- Zn4CdS4Te in Cm, #8, substitutional Ga on the Zn site (site 2 of 4), 1 out of 12: PW91 (remark: doubtful) cell spin magnetic moment 0.335 μ_B, maximum site-projected spin moment 0.073 μ_B
- Mo2VGeSi5 in Cm, #8, (010) facet, 4.5-Å-thick slab: r2SCAN work function φ 4.56 eV